With PBEsol, we obtain for Cl diffusion along the Σ9 (221)[1-10] symmetric tilt grain boundary in fcc Ir (remark: the same calculation in r2SCAN missed its lab check) a ΔE_sub of Cl relative to the most stable Cl state there of 0.00 eV, a ΔE(Cl_Ir–V_Ir) vs. the lowest-energy Cl configuration there of 0.53 eV and an E(Cl interstitial or interstitialcy) − E(most stable Cl state there) of 1.58 eV.